Ti3Co2Cu (space group P4/mmm); r²SCAN; density of states within about 0.2 eV of the Fermi level: 1.160 states/eV per atom
TaRu (space group Cmcm), lattice parameters set to TaCu values; r2SCAN+rVV10; density of states within about 0.2 eV of the Fermi level: 0.982 states/eV per atom
TiMoN2 (space group R-3m); r²SCAN; density of states within about 0.2 eV of the Fermi level: 0.517 states/eV per atom; mean Fermi velocity: 5.362 10⁵ m/s
InGaNSb (space group P3m1); optB88-vdW; density of states within about 0.2 eV of the Fermi level: 0.286 states/eV per atom
RuCo3GeSi3 (space group R3), (0001) in-plane biaxial strain of -3%, no out-of-plane cell relaxation; PBEsol; density of states within about 0.2 eV of the Fermi level: 0.598 states/eV per atom; spin polarisation near the Fermi level: -24.92 %; largest spin moment on one atom: 0.239 μB; energy relative to the unstrained cell: 35.84 meV/atom; mean in-plane stress, positive in tension: -17.82 GPa
Sr2Zn3Cd5 (space group P-4m2), lattice parameters set to Sr2Zn3Al5 values; r²SCAN (remark: doubtful); density of states within about 0.2 eV of the Fermi level: 0.464 states/eV per atom
Mn3Fe2Ni (space group P3m1); AM05; density of states within about 0.2 eV of the Fermi level: 1.581 states/eV per atom; spin polarisation near the Fermi level: -9.42 %; largest spin moment on one atom: 2.974 μB
Ca3Zn2As4 (space group C2/m); HSE06; density of states within about 0.2 eV of the Fermi level: 0.047 states/eV per atom